a-In-Zn-O (cation ratio In:Zn = 2:1), O atom (bonded to 2 In and 2 Zn at 1.95 to 2.21 Å), quenched, defect-free, sample ID 5 | LAK on r2SCAN geometries (remark: such values missed their lab check; a learned potential made the glass) | ¹⁷O NMR quadrupolar coupling parameter C_Q 1.62 MHz
AlN, O at the N position adjacent to C at the N position, charge -1, spin 1/2, about Cs symmetry, nucleus: Al with 3 N at 1.90 to 1.95 Å and 1 O at 2.02 Å, with the most spin, mean of 2 alike | r2SCAN on HSE06 geometries (remark: this charge is never the stable one; the isotropic part lacks core polarization) | ²⁷Al isotropic hyperfine coupling constant 206 MHz | b(²⁷Al) = (A∥ − A_iso)/2 17.7 MHz
amorphous mixed oxide of indium, gallium and zinc in the atomic proportions 3:1:2, O atom (of a hydroxyl; neighbours In at 2.14 Å (which has 6 O), In at 2.31 Å (6 O), In at 2.46 Å (6 O); H at 0.977 Å; 0.98 Å from the defect) at interstitial H (charge +1; as a hydroxyl; nearest metals In at 2.6 Å, In at 2.7 Å, In at 2.8 Å, Ga at 2.8 Å and In at 2.9 Å), 1 eV line broadening, absolute energy scale set by the measured peak of ZnO | r2SCAN with half a core hole (remark: not checked against measurements; a learned potential made the glass) | σ_peak (O K-edge absorption, 1st of 3 peaks) 0.87 Mb | cross section at the 2nd of 3 maxima in the O K-edge NEXAFS 0.97 Mb | O K-edge absorption cross section at the 3rd of 3 peaks 1.27 Mb
HfO4Si in I4_1/amd, Pd at the Si position | DFT (r2SCAN) | d_min(Pd–O), q = +2 1.83 Å | Pd displacement from the ideal lattice site, charge state +2 0.01 Å | d_min(Pd–O), q = +1 1.84 Å | Pd displacement from the ideal lattice site, charge state +1 0.03 Å | d_min(Pd–O), q = 0 1.86 Å | Pd displacement from the ideal lattice site, charge state 0 0.07 Å